When cyclic surface species [CCCHCHCH] on the Al termination of RuAl(100) is calculated with r2SCAN+rVV10//rev-vdW-DF2 (remark: the same calculation in rev-vdW-DF2 missed its lab check), the formation energy w.r.t. CH4(g) + H2(g) is 6.35 eV.

We ran r²SCAN on P on Ge's site at the 90° Shockley partial in Ge (Fd-3m) (Burgers vector 1/6⟨112⟩, line along ⟨110⟩, glide plane (111), core structure: glide set, with the double-period reconstruction, one defect per 16.1 Å of line) and found that its nearest-neighbor distance of P at the dislocation core, charge state +1 is 2.36 angstrom, its Löwdin charge on P at the dislocation core in charge state +1 is 0.09 e, its distance of the lowest-energy site from the dislocation core centre, charge state +1 is 4.5 angstrom and its excess Voronoi volume, in the undecorated dislocation core, of the lowest-energy site for defect charge +1 is -5.8 %.